Simulation summary

ordered CaZr0.5Ti0.5O3 in I4/m (on the lattice of Sr2ZrTiO6) was studied in PBEsol (remark: doubtful), where its hole effective mass mh* harmonically averaged over directions equals 2.207 m₀.
Within vdW-DF2, ordered SrZr0.5Ti0.5O3 in Pmna (remark: doubtful) is found to have a hole effective mass mh* harmonically averaged over directions of 1.886 m₀.